Computed values

DFT-r2SCAN gives the Y-Co-Cu compound Y3CoCu (C2/m, No. 12) an elastic constant (C11) of 86.1 GPa, an elastic constant (C12) of 18.1 GPa, an elastic constant (C13) of 38.3 GPa, an elastic constant (C22) of 86.4 GPa, an elastic constant (C23) of 39.0 GPa and an elastic constant (C33) of 96.7 GPa.

DFT-r2SCAN predicts that strontium scandium aluminum sulfide (Sr2ScAlS5) (Cmc21, No. 36) has an electrons per atom (filled shells, Sc 3d) of 1.6, an electrons per atom (filled shells, Al 3p) of 1.7, an electrons per atom (filled shells, S 3p) of 5.1 and a band centre from the valence band top (filled shells, S 3p) of -1.74 eV.

r2SCAN shifted to the HSE06 gap predicts that barium bismuth molybdenum oxide (BaBi2Mo4O16) (C2/c, No. 15) has an onset of direct absorption at 1 per μm of 4.06 eV, a computed onset above band gap of 0.01 eV, an onset of direct absorption at 10 per μm of 4.09 eV, a direct absorption at 589 nm of 0.00 per μm and an efficiency of an ideal solar cell 0.5 μm thick by direct absorption of 0.0 %.

DFT-r2SCAN predicts that copper nickel selenide (CuNi5Se8) (F-43m, No. 216) has a states at the Fermi level per eV per atom of its element (Cu 3d) of 0.27, a states at the Fermi level per eV per atom of its element (Ni 3d) of 0.49 and a states at the Fermi level per eV per atom of its element (Se 4p) of 0.51.

r2SCAN+U gives calcium lanthanum manganese oxide (Ca2LaMn2O7) (Cmcm, No. 63) a states at the Fermi level per eV per atom of its element (Ca 3d) of 0.002, a states at the Fermi level per eV per atom of its element (La 5d) of 0.002, a states at the Fermi level per eV per atom of its element (La 4f) of 0.001, a states at the Fermi level per eV per atom of its element (Mn 3d) of 0.16 and a states at the Fermi level per eV per atom of its element (O 2p) of 0.032.

DFT-r2SCAN gives the Pd-Au-Zn compound PdAuZn (I4mm, No. 107) a mean Bader charge (Pd) of -0.23 e, a mean Bader charge (Au) of -0.35 e and a mean Bader charge (Zn) of 0.59 e.

DFT-r2SCAN predicts that strontium gallium germanide (Sr3GaGe3) (C2/m, No. 12) has a states at the Fermi level of 0.23 per eV per atom.

DFT-r2SCAN gives Y4GeN3 (P63/mmc) a field gradient Vzz (Ge) of -24.6 ×10²¹ V/m², a field gradient's asymmetry (Ge) of 0.00, a quadrupole coupling size (Ge) of 117 MHz and a highest NQR line (Ge) of 19.4 MHz.

DFT-r2SCAN gives calcium zinc silicide (Ca3Zn3Si) (C2/m, No. 12) a reflectance (450 nm) of 48 %, a reflectance (550 nm) of 46 %, a reflectance (633 nm) of 51 % and a reflectance (650 nm) of 51 %.

DFT-r2SCAN predicts that the La-Hf-Fe compound LaHf2Fe9 (R-3m, No. 166) has a plasma frequency of 2.85 eV, a rms Fermi velocity of 2.98 ×10⁵ m/s, a resistivity times mean free path of 21.0 ×10⁻¹⁶ Ω m², a lowest plasma frequency of 2.73 eV, a highest plasma frequency of 2.91 eV and a resistivity times mean free path along best axis of 19.0 ×10⁻¹⁶ Ω m².

r2SCAN+rVV10 gives calcium magnesium antimonide (CaMgSb2) (Pnma, No. 62) an interband ε2 (3 eV) of 16 and an interband ε2 (5 eV) of 8.4.

DFT-r2SCAN predicts that the Ca-Ag-In compound CaAgIn (Imm2, No. 44) has a bulk modulus of 52 GPa.